Calculated properties

r2SCAN+rVV10 run on initially bare Si(100), with buckled dimers (p(2×2)), after adsorbing 13.5 F per nm², reaction F(g) → F(surface), 1.18 nm² cell (remark: this method missed its lab check on metals; a rebuilt layer, which a real surface needn't reach) finished: mean reaction energy between zero coverage and this coverage = -5.41 eV